{"compound": "gas-phase dissociation SH(OEt)⁺ → SH + OEt⁺ (rearranged)", "method": "ωB97M-V//ωB97X-D3(BJ)", "remark": "not checked against measurements", "dissociation energy D_0 [eV]": 0.16}
{"compound": "neutral loss of CoHF from rearranged gaseous CoHF2⁺ yielding F⁺", "method": "ωB97M-V//ωB97X-D3(BJ)", "remark": "not checked against measurements", "dissociation energy D_0 [eV]": 13.06}
{"compound": "the gas-phase dissociation GaMe2(OH2)⁺ → GaMe2 + H2O⁺", "method": "ωB97M-V//ωB97X-D3(BJ)", "remark": "not checked against measurements", "dissociation energy D_0 [eV]": 7.74}
{"compound": "gas-phase dissociation SnCpMe3⁺ → SnMe3 + Cp⁺", "method": "ωB97M-V//ωB97X-D3(BJ)", "remark": "not checked against measurements", "dissociation energy D_0 [eV]": 3.32}
{"compound": "the gas-phase dissociation GeCl(NMe2)⁻ → GeCl⁻ + NMe2", "method": "ωB97M-V//ωB97X-D3(BJ)", "remark": "not checked against measurements", "dissociation energy D_0 [eV]": 2.60}
{"compound": "gas-phase dissociation Ru(allyl)Br(CO)2⁻ → Ru(allyl)Br(CO)⁻ + CO", "method": "ωB97M-V//ωB97X-D3(BJ)", "remark": "not checked against measurements", "dissociation energy D_0 [eV]": 1.31}
{"compound": "dissociation of SiClI2⁻ into SiI2⁻ and Cl in the gas phase", "method": "ωB97M-V//ωB97X-D3(BJ)", "remark": "not checked against measurements", "dissociation energy D_0 [eV]": 4.43}
{"compound": "dissociation of SOF4⁻ into SF4⁻ and O in the gas phase", "method": "ωB97M-V//ωB97X-D3(BJ)", "remark": "not checked against measurements", "dissociation energy D_0 [eV]": 4.50}
{"compound": "the gas-phase dissociation Ge(SH)⁻ → Ge⁻ + SH", "method": "ωB97M-V//ωB97X-D3(BJ)", "remark": "not checked against measurements", "dissociation energy D_0 [eV]": 3.07}
{"compound": "gas-phase dissociation ZnEt2(SMe2)⁻ (in loosely held pieces) → ZnEt(SMe2) + C2H5⁻", "method": "ωB97M-V//ωB97X-D3(BJ)", "remark": "not checked against measurements; more diffuse functions might bind the anion more; the ion is at best metastable; a dipole-bound anion wouldn't show in this basis", "dissociation energy D_0 [eV]": 2.59}
{"compound": "gas-phase dissociation AsH(NMe2)⁺ → As(NMe2)⁺ + H", "method": "ωB97M-V//ωB97X-D3(BJ)", "remark": "not checked against measurements", "dissociation energy D_0 [eV]": 2.97}
{"compound": "the gas-phase dissociation CFClBrI⁺ → CFBrI⁺ + Cl", "method": "ωB97M-V//ωB97X-D3(BJ)", "remark": "not checked against measurements", "dissociation energy D_0 [eV]": 1.24}
{"compound": "removal of one neutral chlorine atom from TiClBr⁺ in vacuum to leave TiBr⁺", "method": "ωB97M-V//ωB97X-D3(BJ)", "remark": "not checked against measurements", "dissociation energy D_0 [eV]": 3.79}
{"compound": "gas-phase dissociation Ta(NtBu)(NH2)⁻ → Ta(NtBu) + NH2⁻", "method": "ωB97M-V//ωB97X-D3(BJ)", "remark": "not checked against measurements", "dissociation energy D_0 [eV]": 4.22}
{"compound": "formation of the OAc⁻ fragment ion from gas-phase ZrCl3(OAc)⁻ by neutral loss of ZrCl3", "method": "ωB97M-V//ωB97X-D3(BJ)", "remark": "not checked against measurements", "dissociation energy D_0 [eV]": 3.48}
{"compound": "loss of H2O⁺ from gaseous GaCl3(OH2)⁺ to leave neutral GaCl3", "method": "ωB97M-V//ωB97X-D3(BJ)", "remark": "not checked against measurements", "dissociation energy D_0 [eV]": 2.83}
{"compound": "gas-phase dissociation TaCl3(OtBu)⁺ → TaCl2(OtBu) + Cl⁺", "method": "ωB97M-V//ωB97X-D3(BJ)", "remark": "not checked against measurements; spin-contaminated", "dissociation energy D_0 [eV]": 10.96}
{"compound": "gas-phase dissociation HfBr(NMe2)3⁺ → HfBr(NMe2)2⁺ + NMe2", "method": "ωB97M-V//ωB97X-D3(BJ)", "remark": "not checked against measurements", "dissociation energy D_0 [eV]": 2.71}
{"compound": "gas-phase dissociation GeMeF3⁺ → GeMeF2⁺ + F", "method": "ωB97M-V//ωB97X-D3(BJ)", "remark": "not checked against measurements", "dissociation energy D_0 [eV]": 1.78}
{"compound": "gas-phase dissociation CoEt(CO)3⁺ → CoEt(CO)2 + CO⁺", "method": "ωB97M-V//ωB97X-D3(BJ)", "remark": "not checked against measurements; the double hybrid and the other functionals disagree", "dissociation energy D_0 [eV]": 8.36}
{"compound": "ZnCl(OCH2CF3)⁻(g) → Zn(OCH2CF3)(g) + Cl⁻(g)", "method": "ωB97M-V//ωB97X-D3(BJ)", "remark": "not checked against measurements", "dissociation energy D_0 [eV]": 1.99}
{"compound": "gas-phase dissociation SnMe(OH)3⁺ → SnMe(OH)2 + OH⁺", "method": "ωB97M-V//ωB97X-D3(BJ)", "remark": "not checked against measurements", "dissociation energy D_0 [eV]": 6.91}
{"compound": "gas-phase dissociation NiF(dmamp)⁺ → Ni(dmamp) + F⁺", "system": "dmamp: 1-dimethylamino-2-methyl-2-propoxo", "method": "ωB97M-V//ωB97X-D3(BJ)", "remark": "not checked against measurements", "dissociation energy D_0 [eV]": 14.33}
{"compound": "gas-phase dissociation Mn(OAc)2⁺ → Mn(OAc) + OAc⁺ (rearranged)", "method": "ωB97M-V//ωB97X-D3(BJ)", "remark": "not checked against measurements", "dissociation energy D_0 [eV]": 4.47}
{"compound": "the gas-phase dissociation HfCl2(NMe2)2⁺ → HfCl2(NMe2)⁺ + NMe2", "method": "ωB97M-V//ωB97X-D3(BJ)", "remark": "not checked against measurements", "dissociation energy D_0 [eV]": 3.06}
{"compound": "loss of NO⁺ from gaseous Rh(CO)(NO)⁺ to leave neutral Rh(CO)", "method": "ωB97M-V//ωB97X-D3(BJ)", "remark": "not checked against measurements; unsure, as CCSD(T) disagrees; the double hybrid and the other functionals disagree", "dissociation energy D_0 [eV]": 3.01}
{"compound": "gas-phase dissociation ZrCl3(Me-amd)⁺ → ZrCl3 + Me-amd⁺ (rearranged)", "system": "Me-amd: N,N'-dimethylacetamidinato", "method": "ωB97M-V//ωB97X-D3(BJ)", "remark": "not checked against measurements", "dissociation energy D_0 [eV]": 4.67}
{"compound": "gas-phase dissociation CrO2H(OiPr)⁻ → CrO2(OiPr)⁻ + H", "method": "ωB97M-V//ωB97X-D3(BJ)", "remark": "not checked against measurements; the double hybrid and the other functionals disagree", "dissociation energy D_0 [eV]": 2.28}
{"compound": "gas-phase dissociation SbPhCl2⁻ → SbCl2⁻ + Ph", "method": "ωB97M-V//ωB97X-D3(BJ)", "remark": "not checked against measurements; a ground state's spin is unsure", "dissociation energy D_0 [eV]": 2.75}
{"compound": "gas-phase dissociation Mo(EtCp)(NO)⁺ → Mo(NO) + EtCp⁺", "method": "ωB97M-V//ωB97X-D3(BJ)", "remark": "not checked against measurements; spin-contaminated; a ground state's spin is unsure", "dissociation energy D_0 [eV]": 5.37}
{"compound": "the gas-phase dissociation MoMeF3⁻ → MoF3 + CH3⁻", "method": "ωB97M-V//ωB97X-D3(BJ)", "remark": "not checked against measurements", "dissociation energy D_0 [eV]": 3.55}
{"compound": "gas-phase dissociation GeCl2(py)⁺ → GeCl2⁺ + pyridine", "system": "py: pyridine", "method": "ωB97M-V//ωB97X-D3(BJ)", "remark": "not checked against measurements", "dissociation energy D_0 [eV]": 3.02}